Computed values

## tetragonal AlZrHf₂ (P4/mmm, tetragonal), neutral hafnium on the zirconium site (HfZr), 32-atom cell, from the pure elements
r²SCAN results
formation energy: 0.07 eV

## hexagonal CuHf₆Te₂ (P-62m, hexagonal), (10-10) slab, 13.0 Å film
r²SCAN+D3(BJ)-ATM results
surface energy: 1.56 J/m²

## trigonal YHBrI (P-3m1, trigonal), 2D slab, 2 layers
r²SCAN+rVV10 results
theoretical smallest direct gap: 3.784 eV

## Ta2Co (I4/mcm), Nb substituting for Ta, 1 in 16
DFT-LDA results
density of states within about 0.4 eV of the Fermi level: 0.940 states/eV per atom

## NbWMo2Te8 (Pm), Se substituting for Te (site 7 of 8), 1 in 32
HSE06+D3(BJ) results
density of states within about 0.4 eV of the Fermi level: 0.245 states/eV per atom

## cubic CsCdCl3 (Pm-3m), neutral Cd vacancy, 40-atom cell, from the pure elements
DFT-LDA results
remark: doubtful: it includes the strain energy of another functional's geometry
formation energy: 4.48 eV

## BaCuSn (P63/mmc), Au substituting for Cu, 1 in 8
r²SCAN+rVV10 results
density of states within about 0.4 eV of the Fermi level: 0.676 states/eV per atom

## In3Ga3Al4P6Sb4 (Cm)
r²SCAN results
mean distance from In to its 4 nearest neighbours: 2.631 Å
mean distance from Ga to its 4 nearest neighbours: 2.486 Å

## tetragonal Rh₈W (I4/mmm, tetragonal), (100) slab, 8.1 Å film
GAM results
remark: doubtful: it includes the strain energy of another functional's geometry
surface energy: 2.42 J/m²

## triclinic In₂Se₅ (P1, triclinic), bismuth replacing selenium (BiSe) (site 4 of 5), 1 in 20
rVV10 results
substitution energy: 0.57 eV

## rhombohedral Zn₂IrSr (R-3m, rhombohedral), (11-20) slab, 8.6 Å film
MS-B86bl results
density of states within about 0.2 eV of the Fermi level: 0.404 states/eV per atom

## hexagonal HfBe₂ (P6/mmm, hexagonal), (11-20) slab, 9.4 Å film
TM results
surface energy: 3.01 J/m²

## tetragonal TaNa₃S₄ (I-42m, tetragonal)
HSE results
theoretical smallest direct gap: 4.021 eV

## tetragonal Al₃AgNi₂ (P4/mmm, tetragonal), (110) slab, 8.1 Å film
HSE results
density of states within about 0.2 eV of the Fermi level: 0.345 states/eV per atom

## monoclinic Cu₂Ir₇Y₂La (C2/m, monoclinic), scandium replacing yttrium (ScY), 1 in 6
r²SCAN results
substitution energy: 0.22 eV

## Ba2IrAgC (P4/mmm), neutral C vacancy, 30-atom cell
r²SCAN results
mean outward shift of the defect site's first shell of neighbours: 0.065 Å
largest shift of a host atom: 0.065 Å